Simulation summary

At the HSE06 hybrid DFT level, NiAu7 in Fm-3m (remark: doubtful: it includes the strain energy of another functional's geometry) shows a formation enthalpy of 0.08 eV atom⁻¹. At the GGA-PBEsol level, Ga2AlNP2 in Imm2 shows a calculated band gap E_g of 0.35 eV.